First-principles data

With DFT (r2SCAN), we obtain for Mg$_{2}$Pt$_{3}$Al$_{2}$ intermetallic [R-3m] an interband ε2 (0.5 eV) of 44, an interband ε2 (0.75 eV) of 18, an interband ε2 (1 eV) of 20, an interband ε2 (1.25 eV) of 15, an interband ε2 (1.5 eV) of 16 and an interband ε2 (2 eV) of 24.
Calculations on barium cobalt ruthenium phosphide (BaCoRuP$_{2}$) [I-4m2] with DFT (r2SCAN) yield an interband ε2 (0.5 eV) of 20, an interband ε2 (0.75 eV) of 9.5, an interband ε2 (1 eV) of 15, an interband ε2 (1.25 eV) of 18, an interband ε2 (1.5 eV) of 21 and an interband ε2 (2 eV) of 13.
With DFT (r2SCAN), we obtain for LaNiPtGa$_{2}$ intermetallic [P4/nmm] an interband ε2 (3 eV) of 9.2 and an interband ε2 (5 eV) of 6.8.
Calculations on TiNbMoCo intermetallic [F-43m] with DFT (r2SCAN) yield an interband ε2 (0.5 eV) of 43, an interband ε2 (0.75 eV) of 53, an interband ε2 (1 eV) of 55, an interband ε2 (1.25 eV) of 56, an interband ε2 (1.5 eV) of 42 and an interband ε2 (2 eV) of 37.